- orthorhombic Pca2_1 ZrO2 with La and Ti on 6.25% and 3.12% of the cation sites and compensating V_O on 1.56% of the O sites, fully relaxed, single Zr29La2TiO63 SQS: r²SCAN+rVV10 (remark: not checked against measurements) calculated VBM–CBM gap (counting any defect levels) 3.43 eV
- Hf-doped SrTiO3 perovskite (5 Hf replacing Ti per 8 f.u.), space group P1, single quasi-random configuration, relaxed stress-free cell: HSE06 on r²SCAN+rVV10 geometries (remark: not checked against measurements) calculated VBM–CBM gap 4.23 eV
- Er-doped wurtzite AlN with Er on 16.7% of cation sites, zero stress, single Al40Er8N48 SQS, homogeneous polarization switching via the nonpolar h-BN-like phase: HSE06 on r²SCAN+rVV10 geometries (remark: 4f levels left out) calculated VBM–CBM gap (at the transition state) 3.34 eV
- wurtzite AlN with 12.5% Ca and 12.5% Ge on the cation sublattice, fully relaxed, single Al36Ca6Ge6N48 SQS: HSE06 on r²SCAN+rVV10 geometries (remark: this method missed its lab check) calculated VBM–CBM gap (counting any defect levels) 3.06 eV
- layered hexagonal (held flat) GaN with Be on 8.33% of the cation sites and O on 8.33% of the anion sites, stress-free, one quasi-random Ga44Be4N44O4 cell: HSE06 on r²SCAN+rVV10 geometries (remark: this method missed its lab check) calculated VBM–CBM gap (counting any defect levels) 2.87 eV
- wurtzite GaN with 16.7% Zn and 16.7% Zr on the cation sublattice, zero stress, single Ga32Zn8Zr8N48 SQS, homogeneous polarization switching via the nonpolar h-BN-like phase: HSE06 on r²SCAN+rVV10 geometries calculated VBM–CBM gap (at the transition state) 2.30 eV
- tetragonal (P42/nmc) HfO2 with Sc on 3.12% of the cation sites and Nb on 3.12% of the cation sites, stress-free, one quasi-random Hf30ScNbO64 cell: LDA (remark: not checked against measurements) calculated VBM–CBM gap (counting any defect levels) 3.36 eV
- Ge-substituted Pbca ZrO2 (antipolar orthorhombic), Ge/(all cations) = 6.25%, coherent with the (111) plane of the polar phase at -2% biaxial strain, in its own most stable orientation, one SQS supercell (Zr30Ge2O64): HSE06 on r²SCAN+rVV10 geometries (remark: not checked against measurements) calculated VBM–CBM gap (counting any defect levels) 5.05 eV
- polar orthorhombic (Pca21) Hf0.5Zr0.5O2 with Sc on 6.25% of the cation sites and compensating vacancies on 1.56% of the O sites, (111) film at -1% biaxial strain, one quasi-random Hf15Zr15Sc2O63 cell: HSE06 on r²SCAN+rVV10 geometries (remark: not checked against measurements) calculated VBM–CBM gap (counting any defect levels) 5.02 eV
- monoclinic (P21/c) ZrO2 with Si on 6.25% of the cation sites, with the dopants filling adjacent cation planes in turn, normal to the polar phase's b axis, stress-free, Zr30Si2O64 cell: HSE06 on r²SCAN+rVV10 geometries (remark: not checked against measurements; the monoclinic phase is strongly distorted) calculated VBM–CBM gap (counting any defect levels) 5.47 eV
- monoclinic (P21/c) HfO2 with Ga on 12.5% of the cation sites and Ta on 12.5% of the cation sites, stress-free, one quasi-random Hf24Ga4Ta4O64 cell: HSE (remark: not checked against measurements) calculated VBM–CBM gap (counting any defect levels) 5.07 eV
- 4H hexagonal GdScO3, stress-free, space group P31c: HSE06 on r²SCAN+rVV10 geometries (remark: not checked against measurements; the 4H hexagonal cell's phonons weren't tested; 4f levels left out) calculated VBM–CBM gap 5.62 eV
- Sn-doped monoclinic HfO2 (P21/c) with 6.25% of cation sites substituted, coherent with the (111) plane of the polar phase at 0% biaxial strain, in its own most stable orientation, one SQS supercell (Hf30Sn2O64): r²SCAN (remark: not checked against measurements) calculated VBM–CBM gap (counting any defect levels) 4.66 eV
- anatase TiO2 with 1 Dy for Ti and 1 Ta for Ti in 8 formula units, lowest arrangement found, stress-free, space group P1: DD-PBE0 on r²SCAN+rVV10 geometries (remark: not checked against measurements; 4f levels left out) calculated VBM–CBM gap 3.67 eV
- perovskite (SrTiO3)_4 containing 1 Sr-site La and 1 Ti-site Al, (001) film, biaxial strain ε = +1%, minimum-energy configuration among those sampled, P1: r²SCAN+rVV10 (remark: not checked against measurements; for one orientation of the dopants) calculated VBM–CBM gap 2.32 eV
- Sc-doped wurtzite AlN with Sc on 41.7% of cation sites, fully relaxed, single Al28Sc20N48 SQS: HSE06 on r²SCAN+rVV10 geometries (remark: this method missed its lab check) calculated VBM–CBM gap (counting any defect levels) 4.43 eV